DFT results

r²SCAN gives NiPtAg4Cu10 in Pm (uniaxial strain ε = +1.5% along [001]) a longest distance from Ag to its first shell of neighbours of 2.911 Å and a mean transverse strain of -0.399 %.
r²SCAN predicts that Ti2Al2WRu3 in P4mm has a density of states within about 0.2 eV of the Fermi level of 0.604 states/eV per atom, a shear modulus (Hill average) of 85.48 GPa, a Young's modulus (Hill average) of 226.4 GPa, an elastic constant C11 of 337.6 GPa, an elastic constant C12 of 167.1 GPa and an elastic constant C13 of 165.1 GPa.
PET-OMat-S (machine-learned potential) gives Fe2Pt3Ni2 in Cm an energy of formation of -0.11 eV/atom.
OFR2 predicts that Ag2Zn3Al3 in R32 (remark: doubtful) has a density of states within about 0.2 eV of the Fermi level of 0.176 states/eV per atom.
GW (G₀W₀@HSE06) predicts that ordered PtGeTe0.5Se0.5 in P21 (uniaxial strain ε = -1% along [010]) has a computed band gap of 0.95 eV.
LDA gives CdGeZn2O4 in P2/m (same cell size and shape as CdSnZn2O4) a computed smallest direct gap of 1.618 eV.
PBEsol predicts that ordered MnAl1.5Ga1.5 in C222 ((001)-plane biaxial strain: -2.4%) has a lattice constant a of 5.147 Å, a lattice constant b of 7.723 Å, a lattice constant c of 5.358 Å, a density of 6.238 g/cm³, a mean distance to the nearest neighbour of 2.573 Å and a shortest distance from Mn to its first shell of neighbours of 2.573 Å.
PBEsol predicts that Sc5HfN6 in C2/m has a density of states within about 0.4 eV of the Fermi level of 0.121 states/eV per atom.